Crystal & Space group & System & Theory & Remark & Surface energy [J/m2] \\
\hline
LaBiO2Se & P21/m & (010) surface, 8.1 Å film & DFT (LDA) & doubtful: it includes the strain energy of another functional's geometry & 0.7 \\
Ta5W6Mo & No. 71 & (001) surface plane, 6.8-Å-thick slab & DFT (LDA) & doubtful: it includes the strain energy of another functional's geometry & 3.7 \\
FeRh3Al2 & No. 123 & (101) surface plane, 8.4-Å-thick slab & hybrid DFT (HSE06) & doubtful: it includes the strain energy of another functional's geometry & 2.5 \\
MgZn2S2Se & No. 44 & (100) surface plane, 5.8-Å-thick slab & rev-vdW-DF2 & doubtful: it includes the strain energy of another functional's geometry & 0.6 \\
CaAl2O4 & P21/m & (010) surface, 3.8 Å film & rigid-ion Morse (force field) & - & 1.5 \\
LaYGeSe & No. 160 & (11-20) surface plane, 8.4-Å-thick slab & DFT (r2SCAN) & - & 1.2 \\
LaZn2GaGe & No. 44 & (010) surface plane, 8.6-Å-thick slab & DFT (r2SCAN) & - & 0.9 \\
LaSeCl & No. 62 & (100) surface plane, 18.8-Å-thick slab & r2SCAN+SOC & doubtful: it includes the strain energy of another functional's geometry & 0.7 \\
CsTmS2 & R-3m & (11-20) surface, 4.0 Å film & SevenNet-0 (machine-learned potential) & - & 0.4 \\
BaSr2RhO5 & No. 71 & (010) surface plane, 11.9-Å-thick slab & PET-OMat-S (machine-learned potential) & - & 1.2 \\
MgSc2B6 & No. 191 & (10-10) surface plane, 4.7-Å-thick slab & PET-OMat-S (machine-learned potential) & - & 2.9 \\
ScAlO3 & No. 11 & (010) surface plane, 11.3-Å-thick slab & MACE-MPA-0 (machine-learned potential) & - & 1.5 \\